Computed values

With HSE06 on r2SCAN geometries, we obtain for an O atom (bonded to 3 In and 1 Ga; 2.46 Å from the defect) at interstitial H (charge +1; as a hydroxyl; nearest metals Zn at 2.4 Å, Ga at 2.5 Å, In at 2.6 Å, In at 2.7 Å and In at 2.7 Å) in amorphous In-Ga-Zn oxide (In:Ga:Zn = 2:1:1) (remark: such values missed their lab check; a learned potential made the glass; the sign means little, as η is near 1) a C_Q(¹⁷O) of -3.21 MHz.
Calculations on an erbium substitutional on silicon (Er(Si)) in zinc-blende Ge₀.₅Si₀.₅ (ordered structure, charge state +1, off-center Er, free-carrier scattering neglected, defect concentration 1 × 10²⁰ cm⁻³) with r2SCAN + T-matrix and Boltzmann transport (remark: this method missed its lab check on dopants that give free carriers; rough, as its electronic state depends on the k-points; the real, disordered material conducts heat much less well; sensitive to a small gap between the defect's levels) yield a mean rate of pure mass-difference scattering of phonons by defects at 0.5 THz of 0.038 ns⁻¹, a mean rate of pure mass-difference scattering of phonons by defects at 1 THz of 0.80 ns⁻¹, a mean rate of pure mass-difference scattering of phonons by defects at 1.5 THz of 7.6 ns⁻¹, a mean rate of pure mass-difference scattering of phonons by defects at 2 THz of 92 ns⁻¹, a mean rate of pure mass-difference scattering of phonons by defects at 3 THz of 56 ns⁻¹ and a mean rate of pure mass-difference scattering of phonons by defects at 4 THz of 34 ns⁻¹.
Calculations on the reaction SiCl* → Cl* + Si* on Co/Si-terminated CoSi(100) with rev-vdW-DF2 yield a Si–Cl distance in the transition state, breaking bond of 3.07 Å, a modulus of the imaginary harmonic frequency of the transition structure on a rigid slab of 44 cm^-1, a net Bader charge of the adsorbate at the transition state of -0.27 e and a ZPE correction to the forward barrier of -0.01 eV.
Calculations on a molybdenum substitutional on aluminum (Mo(Al)) in scandium trialuminide (Al₃Sc) (Pm3̄m) with optB86b-vdW on r2SCAN geometries (remark: not checked against measurements) yield a defect formation energy of dissolved Mo, chemical potentials fixed by bulk Mo and bulk Al of 0.90 eV.
Calculations on a boron substitutional on germanium (B(Ge)) in cristobalite-like germanium diselenide (I4̄2d) with HSE06 hybrid DFT yield a B–Se nearest-neighbour bond length for charge +1 of 1.92 Å, an off-center displacement of B (charge state +1) of 0.66 Å, a B–Se nearest-neighbour bond length for charge -1 of 2.05 Å and an off-center displacement of B (charge state -1) of 0.01 Å.
With rev-vdW-DF2 on r2SCAN+rVV10 geometries, we obtain for a single Sb adatom on freestanding graphene with a four-atom hole (one C and its three neighbours) passivated by one H per rim atom (6 rim atoms) (remark: not checked against measurements) a penetration barrier through the sheet from the landing site of 0.98 eV and an E_b for penetration through the sheet, from the most stable site of 1.26 eV.
With r2SCAN on r2SCAN+rVV10 geometries, we obtain for a freestanding HfO₂ membrane with (100) faces and 6 cation layers, derived from the monoclinic P21/c polymorph (2 H₂O(ads) per side per cell, cell area 27 Å²) (remark: the same calculation in r2SCAN+rVV10 missed its lab check) a specific surface energy (mean of both faces, relative to the crystal and free H2O at 0 K) of -0.12 J m-2 and a ΔE per adsorbed H₂O with respect to the clean film (negative when adsorption is favored) of -1.772 eV.
Calculations on C-doped Σ3 (112)[11̄0] symmetric tilt grain boundary of fcc Rh (Γ = 1/0.71 atoms/nm²) with DFT (PBEsol) (remark: only its sign in r2SCAN was checked against measurements) yield a Rice-Wang embrittlement energy per solute atom, signed negative for embrittlers and positive for cohesion enhancers, solute at its lowest-energy site on either fracture surface of -0.62 eV.